DFT results

AgSbCl (P-3m1) by r2SCAN+rVV10 -> density 5.18 g/cm³, energy above competing phases 97 meV/atom, cohesive energy 2.82 eV/atom
tetragonal spinel CuMn2O4 by DFT (r2SCAN) -> density 5.49 g/cm³, energy above competing phases 23 meV/atom, cohesive energy 4.81 eV/atom, states at Fermi level 0.47 per eV per atom; vs experiment: CuMn2O4 (Fd-3m): density 5.01 g/cm³
NaCo3Se6 (P-31m) by DFT (r2SCAN) -> density 5.15 g/cm³, energy above competing phases 27 meV/atom, cohesive energy 3.50 eV/atom, states at Fermi level 0.48 per eV per atom
NiB (Pnma) by DFT (PBE) -> density 7.11 g/cm³, energy above competing phases 8 meV/atom, cohesive energy 5.74 eV/atom, states at Fermi level 0.40 per eV per atom; vs experiment: NiB (CrB type, Cmcm): density 7.13 g/cm³
Ac3CmSb4 (I4/mmm) by DFT (r2SCAN) -> density 7.81 g/cm³, energy above competing phases 36 meV/atom, cohesive energy 4.47 eV/atom, states at Fermi level 0.02 per eV per atom
WReNi2Ir2 (P21/m) by DFT (r2SCAN) -> density 18.15 g/cm³, cohesive energy 6.68 eV/atom, states at Fermi level 0.623 per eV per atom
VF2 (P42/mnm) by r2SCAN+U -> density 3.94 g/cm³; vs experiment: density 3960 kg/m³ (tetragonal)
LiBO2 (C222) by DFT (r2SCAN) -> density 2.94 g/cm³, energy above competing phases 84 meV/atom, cohesive energy 5.84 eV/atom; vs experiment: LiBO2 (phase not stated): density 2.18 g/cm³ (298 K, monoclinic)
K2NiHgH6 (Fm-3m) by r2SCAN+rVV10 -> density 4.34 g/cm³, energy above competing phases 34 meV/atom, cohesive energy 2.37 eV/atom
NiTcO3 (R3c) by DFT (r2SCAN) -> density 6.57 g/cm³, energy above competing phases 22 meV/atom, cohesive energy 5.33 eV/atom
CaVO2 (R-3m) by r2SCAN+U -> density 4.40 g/cm³, energy above competing phases 17 meV/atom
CuNb2S4 (P3m1) by r2SCAN+rVV10 -> density 5.05 g/cm³, cohesive energy 5.39 eV/atom, states at Fermi level 0.36 per eV per atom